Compound & Space group & Theory & Remark & Result \\
\hline
orthorhombic AlCoNiTi & Pmmm & PET-OMat-S (machine-learned potential) & - & volume 12.6 Å3/atom \\
monoclinic Al$_{2}$AsB$_{2}$N$_{2}$Sb & Cm & HISS & doubtful & calculated VBM–CBM gap 0.46 eV \\
tetragonal Au$_{2}$HfPt & P4/mmm & HSE12s & without LO-TO splitting & highest-frequency Γ mode without LO–TO splitting 142 1/cm \\
RhCu3 & Pmmm & SCAN & doubtful: it includes the strain energy of another functional's geometry & enthalpy of formation 0.06 eV per atom \\